{"formula": "Ba2MnZn2P2O2", "sg": "#139", "case": "on the lattice of Ba2MnZn2As2O2", "xc": "DFT (r2SCAN)", "N(E) within ~0.2 eV of E_F [states/eV per atom]": 0.056, "spin polarization ratio near the Fermi energy [%]": 40.34, "largest on-site spin moment [Bohr magnetons]": 4.180}
{"formula": "CsPbGaCl6", "sg": "#149", "xc": "MACE-MPA-0+D3(BJ) (machine-learned potential)", "G_VRH [GPa]": 3.45, "Hill Young's modulus E_H [GPa]": 9.64, "stiffness matrix element C11 [GPa]": 25.19, "stiffness matrix element C12 [GPa]": 20.86, "stiffness matrix element C13 [GPa]": 11.84, "stiffness matrix element C33 [GPa]": 15.63}
{"formula": "Zr3Ru3Ir3AlIn2", "sg": "#44", "xc": "MACE-MPA-0 (machine-learned potential)", "G_VRH [GPa]": 76.41, "Hill Young's modulus E_H [GPa]": 202.8, "highest Γ-point phonon frequency of the simulation cell [cm^-1]": 278.6, "energy of mixing ΔE_mix (reference states: ZrRuIrAl and ZrRuIrIn, both in space group F-43m) [meV per atom]": 5.238, "VRH Poisson's ratio": 0.327, "polycrystalline longitudinal sound velocity [km/s]": 5.041}
{"formula": "wolframite InTaO4", "case": "-1% biaxial strain in the (001) plane", "xc": "vdW-DF3-opt1", "strain energy [meV per atom]": 2.507, "mean in-plane stress σ_∥ (positive = tensile) [GPa]": -2.965}